Calculated properties

Formula	Space group	Case	lab value	Theory	Work function [eV]
(100)-oriented CoFe2Mn2 surface	C2/m	5.7 Å film	-	PBEsol	4.17
CoFe	Cmmm	(100) surface, 8.5 Å film	-	PBE	4.04
(100)-oriented orthorhombic ruthenium diboride surface	-	8.5 Å film	-	PBE	5.05
(110)-oriented AuCdSb surface	F-43m	11.8 Å film	-	PBE	4.47
(11-20)-oriented Ni2Pd surface	P-3m1	5.3 Å film	-	PBE	4.61
Fe3Pt	-	(111) film, about 8 Å thick	-	r2SCAN	5.01
(110)-oriented Bi2La surface	Cmce	9.2 Å film	-	r2SCAN	3.49
(010)-oriented C2CoY surface	Amm2	9.0 Å film	-	r2SCAN	4.07
(001)-oriented ε-FeSi-type nickel monosilicide surface	-	11.2 Å film	NiSi (Pnma): work function 4.82 eV	LDA	4.85
(100)-oriented Ge2MoSi4W2 surface	Fmm2	6.9 Å film	-	r2SCAN	4.33
niobium disulfide	-	sheet	-	PBEsol	6.13
(010)-oriented N3Sc2Y surface	C2/m	4.9 Å film	-	PBE	2.86
Co2HfSi2	I4/mmm	(100) surface, 3.7 Å film	-	PBEsol	4.76
(100)-oriented Mg2N4SiSn surface	I-4	11.8 Å film	-	PBE+D3	5.12
(100)-oriented LuSbZr surface	I4/mmm	4.3 Å film	-	r2SCAN	3.76
potassium	-	(110) film, about 11 Å thick	-	PBEsol+D3	2.46